DFT results

r2SCAN+rVV10 run on Y5SbTe5 (space group C2/m) finished: width of hyperbolic range = 0.00 eV, mean interband ε2 from 800 to 2500 nm = 4.7
r2SCAN run on Rh4Hf (space group I4/m) finished: width of hyperbolic range = 0.00 eV, mean interband ε2 from 800 to 2500 nm = 77
r2SCAN+rVV10 run on Bi2Ga (space group P6/mmm) finished: width of hyperbolic range = 0.00 eV, mean interband ε2 from 800 to 2500 nm = 41
r2SCAN run on ZnAgSrBa (space group Amm2) finished: width of hyperbolic range = 0.00 eV, mean interband ε2 from 800 to 2500 nm = 36
r2SCAN run on AlPdZr4 (space group I422) finished: width of hyperbolic range = 0.00 eV, mean interband ε2 from 800 to 2500 nm = 60
r2SCAN run on Sr2IrCu3Sn4 (space group P-4m2) finished: width of hyperbolic range = 0.00 eV, mean interband ε2 from 800 to 2500 nm = 37
r2SCAN run on In2LaSr (space group Pmmm) finished: width of hyperbolic range = 0.00 eV, mean interband ε2 from 800 to 2500 nm = 35
r2SCAN run on AgPdTi (space group P4/nmm) finished: width of hyperbolic range = 0.00 eV, mean interband ε2 from 800 to 2500 nm = 48
r2SCAN run on TaPd14Cu (space group P4/mmm) finished: width of hyperbolic range = 0.00 eV, mean interband ε2 from 800 to 2500 nm = 59
r2SCAN run on Mg3In4Ga (space group I4/mmm) finished: width of hyperbolic range = 0.00 eV, mean interband ε2 from 800 to 2500 nm = 77
r2SCAN run on ordered Sr0.5Ca0.5CuZn (space group P-3m1) finished: width of hyperbolic range = 0.00 eV, mean interband ε2 from 800 to 2500 nm = 23
r2SCAN run on Ga3AgMg4 (space group Pmma) finished: width of hyperbolic range = 0.00 eV, mean interband ε2 from 800 to 2500 nm = 57
r2SCAN run on Zn4Pd2Sr3 (space group C2/m) finished: width of hyperbolic range = 0.00 eV, mean interband ε2 from 800 to 2500 nm = 25
r2SCAN run on Ni9FeV2 (space group P4/mmm) finished: width of hyperbolic range = 0.00 eV, mean interband ε2 from 800 to 2500 nm = 57
r2SCAN run on SrRh4As2 (space group P42/mnm) finished: width of hyperbolic range = 0.00 eV, mean interband ε2 from 800 to 2500 nm = 36
r2SCAN run on Ti3Ta4Nb4 (space group C2/m) finished: width of hyperbolic range = 0.00 eV, mean interband ε2 from 800 to 2500 nm = 53
r2SCAN run on AlZnF6 (space group R-3) finished: width of hyperbolic range = 0.00 eV, mean interband ε2 from 800 to 2500 nm = 7.5
r2SCAN run on GaInMg (space group Amm2) finished: width of hyperbolic range = 0.00 eV, mean interband ε2 from 800 to 2500 nm = 73
r2SCAN run on Ir2ZrY2 (space group Immm) finished: width of hyperbolic range = 0.00 eV, mean interband ε2 from 800 to 2500 nm = 39
r2SCAN run on Zn2Au2Sc (space group P21/m) finished: width of hyperbolic range = 0.00 eV, mean interband ε2 from 800 to 2500 nm = 43
r2SCAN+rVV10 run on Y4SbSe2 (space group Cmcm) finished: width of hyperbolic range = 0.00 eV, mean interband ε2 from 800 to 2500 nm = 28
r2SCAN run on AuAg8Mg2 (space group C2/m) finished: width of hyperbolic range = 0.00 eV, mean interband ε2 from 800 to 2500 nm = 31
r2SCAN run on CuGa (space group Pnma) finished: width of hyperbolic range = 0.00 eV, mean interband ε2 from 800 to 2500 nm = 41
r2SCAN run on Ga5AgY (space group P4/mmm) finished: width of hyperbolic range = 0.00 eV, mean interband ε2 from 800 to 2500 nm = 48
r2SCAN run on Al3RhY (space group Pnma) finished: width of hyperbolic range = 0.00 eV, mean interband ε2 from 800 to 2500 nm = 39
r2SCAN run on Ca3Sc2TaN6 (space group C2/m) finished: width of hyperbolic range = 0.00 eV, mean interband ε2 from 800 to 2500 nm = 6.5
r2SCAN run on ordered SrIr2Sn0.5Ge1.5 (space group P-4m2) finished: width of hyperbolic range = 0.00 eV, mean interband ε2 from 800 to 2500 nm = 37
r2SCAN run on BiNi (space group Cmcm) finished: width of hyperbolic range = 0.00 eV, mean interband ε2 from 800 to 2500 nm = 52
r2SCAN run on Mo4W3V2 (space group P-3m1) finished: width of hyperbolic range = 0.00 eV, mean interband ε2 from 800 to 2500 nm = 35
r2SCAN run on ZnPdBa (space group P63/mmc) finished: width of hyperbolic range = 0.00 eV, mean interband ε2 from 800 to 2500 nm = 23
r2SCAN run on MgMnRhCu (space group I-4m2) finished: width of hyperbolic range = 0.00 eV, mean interband ε2 from 800 to 2500 nm = 48
r2SCAN run on Zn3AgSc2 (space group Fmmm) finished: width of hyperbolic range = 0.00 eV, mean interband ε2 from 800 to 2500 nm = 31